First-principles data

ZrInTe (P4/nmm) by r2SCAN meta-GGA → electronic DOS in a window of about ±0.2 eV centered on the Fermi energy 0.632 states/eV per atom, intraband plasma frequency ω_p (isotropic average) 2.455 eV, Drude plasma frequency for light polarized in the basal plane 2.982 eV, Drude plasma energy ħω_p along the c axis 0.551 eV, product of resistivity and electron mean free path, averaged over directions 37.78 10⁻¹⁶ Ω m², basal-plane ρλ 25.67 10⁻¹⁶ Ω m²
PtV₂ (Fmmm) by GGA-PBEsol → electronic DOS in a window of about ±0.2 eV centered on the Fermi energy 1.177 states/eV per atom, mean Fermi speed 2.832 10⁵ m/s
Ru₂SrSi₂ (I4/mmm) by OFR2 → electronic DOS in a window of about ±0.2 eV centered on the Fermi energy 0.418 states/eV per atom
Mn2B2Si (Cmmm), -2.4% biaxial strain in the (001) plane by r²SCAN+rVV10 → electronic DOS in a window of about ±0.2 eV centered on the Fermi energy 0.398 states/eV per atom, strain energy 21.87 meV atom⁻¹, avg. in-plane stress (+ = tension) -17.70 GPa
RhIr₃Co₂Ta₂ (Fmmm) by GGA-PBEsol → electronic DOS in a window of about ±0.2 eV centered on the Fermi energy 0.564 states/eV per atom, isotropic shear modulus μ (Hill approximation) 185.4 GPa, aggregate Young's modulus Y (VRH) 464.9 GPa, ν_VRH 0.254, polycrystalline longitudinal sound velocity 5.648 km/s, transverse sound velocity v_t of the polycrystalline aggregate 3.243 km/s
Pt₅Ag (C2/m) by HSE03 → electronic DOS in a window of about ±0.2 eV centered on the Fermi energy 0.901 states/eV per atom
Ti5Co (P4/mmm) by GGA-PBEsol → electronic DOS in a window of about ±0.2 eV centered on the Fermi energy 1.235 states/eV per atom, degree of spin polarisation around E_F -1.87 %, largest on-site spin moment 0.241 μ_B
Ga₃Rh₂RuSc₃ (P-62m) by HSE06 hybrid DFT → electronic DOS in a window of about ±0.2 eV centered on the Fermi energy 0.568 states/eV per atom
Pt₃Ti₅ (Cmmm) by DFT-LDA → electronic DOS in a window of about ±0.2 eV centered on the Fermi energy 1.336 states/eV per atom
SnOs₂Ti (Fm-3m) by GGA-PBEsol → electronic DOS in a window of about ±0.2 eV centered on the Fermi energy 0.060 states/eV per atom, isotropic shear modulus μ (Hill approximation) 124.8 GPa, aggregate Young's modulus Y (VRH) 322.0 GPa, second-order elastic constant C11 408.7 GPa, second-order elastic constant C12 178.9 GPa, second-order elastic constant C44 131.9 GPa
CdNbBr₄ (C2/m) by rVV10 (remark: doubtful: it relaxed to a cell whose proportions differ from the given one's by over 8%) → electronic DOS in a window of about ±0.2 eV centered on the Fermi energy 0.474 states/eV per atom, isotropic shear modulus μ (Hill approximation) 8.50 GPa, aggregate Young's modulus Y (VRH) 21.25 GPa, ν_VRH 0.249
PtNb2S4Se2 (C2/m) by DFT-LDA → electronic DOS in a window of about ±0.2 eV centered on the Fermi energy 0.191 states/eV per atom
rutile VO2 (P42/mnm), on the lattice of CrO2 by SOGGA → electronic DOS in a window of about ±0.2 eV centered on the Fermi energy 0.508 states/eV per atom, degree of spin polarisation around E_F 92.31 %, largest on-site spin moment 1.022 μ_B
dizirconium silicide (I4/mcm), (001) biaxial strain, ε = +1.6% by GGA-PBEsol → electronic DOS in a window of about ±0.2 eV centered on the Fermi energy 0.484 states/eV per atom, strain energy 7.660 meV atom⁻¹, avg. in-plane stress (+ = tension) 4.096 GPa
AlNiRh₂ (P4/mmm) by AM05 → electronic DOS in a window of about ±0.2 eV centered on the Fermi energy 0.970 states/eV per atom, mean Fermi speed 2.708 10⁵ m/s
TiPdCuIn (F-43m) by r²SCAN+D3(BJ)-ATM+SOC → electronic DOS in a window of about ±0.2 eV centered on the Fermi energy 0.484 states/eV per atom, mean Fermi speed 3.523 10⁵ m/s
rock-salt TiN (Fm-3m) by HSE06 hybrid DFT → electronic DOS in a window of about ±0.2 eV centered on the Fermi energy 0.329 states/eV per atom, mean Fermi speed 9.094 10⁵ m/s
Hf4RhZn (P4/mmm), +1% biaxial strain in the (001) plane by r²SCAN+SOC → electronic DOS in a window of about ±0.2 eV centered on the Fermi energy 0.558 states/eV per atom, strain energy 2.234 meV atom⁻¹, avg. in-plane stress (+ = tension) 1.931 GPa
Si2CGe (P3m1), +0.8% biaxial strain in the (0001) plane by HSE06 hybrid DFT → electronic DOS in a window of about ±0.2 eV centered on the Fermi energy 0.130 states/eV per atom
AuIrSr₄ (P4/mmm) by LAK → electronic DOS in a window of about ±0.2 eV centered on the Fermi energy 0.189 states/eV per atom
LaAl₂SiSn (P3m1) by r2SCAN meta-GGA → electronic DOS in a window of about ±0.2 eV centered on the Fermi energy 0.373 states/eV per atom, intraband plasma frequency ω_p (isotropic average) 4.011 eV, Drude plasma frequency for light polarized in the basal plane 4.801 eV, Drude plasma energy ħω_p along the c axis 1.473 eV, product of resistivity and electron mean free path, averaged over directions 20.32 10⁻¹⁶ Ω m², basal-plane ρλ 14.36 10⁻¹⁶ Ω m²
Nd2Ni2Ga (Immm) by r2SCAN meta-GGA → electronic DOS in a window of about ±0.2 eV centered on the Fermi energy 1.077 states/eV per atom, degree of spin polarisation around E_F 35.71 %, largest on-site spin moment 3.202 μ_B
In₃ZnY₂ (Cm), lattice parameters set to Ca₂ZnIn₃ values by AM05 → electronic DOS in a window of about ±0.2 eV centered on the Fermi energy 0.572 states/eV per atom
Au₄Sc (I4/m) by HSE06 hybrid DFT → electronic DOS in a window of about ±0.2 eV centered on the Fermi energy 0.230 states/eV per atom